Calculated properties

SiH2I2 adsorbed on dried amorphous SiO2, with strained, exposed Si and 1.4 free OH per nm² (coverage 0.69 per nm², reacted: split into SiHI2 (on O) and H (on Si), 1 Si-H bond opened) was studied in rev-vdW-DF2//r²SCAN+rVV10 (remark: the same calculation in r2SCAN+rVV10 missed its lab check; one small patch, and a learned potential made the glass; the surface is metastable, as it has a lower form; other products may be lower), where its reactive adsorption energy from the gas (negative if exothermic) equals -2.67 eV.
butanal adsorbed on Si(100)-(2×1), with one OH and one H on each dimer, and every OH on the same side of the row (coverage 0.85 per nm², reacted: its O on 1 Si, 1 of its C on 1 Si, inserted into a surface bond, and in the surface 1 Si-Si bond opened) was studied in RPBE-D3//r²SCAN+rVV10 (remark: not checked against measurements; other products may be lower), where its reactive adsorption energy from the gas (negative if exothermic) equals -1.38 eV.
Within RPBE-D3//r²SCAN+rVV10, Hf(NMe2)4 adsorbed on hydroxylated monoclinic HfO2(001), with 7.6 bridging OH per nm² (coverage 0.95 per nm², reacted: HfC8H25N4 (with H from the surface, on Hf and O)) (remark: not checked against measurements; other products may be lower) is found to have a reactive adsorption energy from the gas (negative if exothermic) of -2.46 eV.